When Ga4Al4AsPSb6 (Cm) is calculated with MS-PBEl, the average DOS within approximately ±0.4 eV of the Fermi level is 0.048 states/eV per atom. When Bi$_4$CrTe$_7$ (C2/m) ((010)-plane biaxial strain: +0.8%) is calculated with HSE06, the net magnetization is 0.33 Bohr magnetons per atom. When NaFeHfTe4 (Cm) is calculated with r2SCAN (remark: doubtful), the net magnetization is 0.44 Bohr magnetons per atom. When Cl$_6$CsK$_4$Rb (C2/m) is calculated with PBEsol, the formation energy is -1.98 eV per atom. We ran PBEsol+DMFT on Zr3TiO8 (P-43m) (at 7.5 GPa) and found that its largest screened d-shell local moment in the paramagnetic phase is 0.037 μB and its largest instantaneous d-shell magnetic moment is 1.183 μB. When AlFeSe$_4$Sr (P4/nbm) (under an applied pressure of 2 GPa) is calculated with PBEsol, the average volume per atom is 24.2 Å³ per atom. When Ru$_5$Si$_4$Zr (P4/mmm) is calculated with r2SCAN, the average volume per atom is 13.3 Å³ per atom. When C$_{16}$H$_4$Br$_4$N$_4$ (P$\bar{1}$) is calculated with r2SCAN+D3(BJ), the average volume per atom is 13.5 Å³ per atom.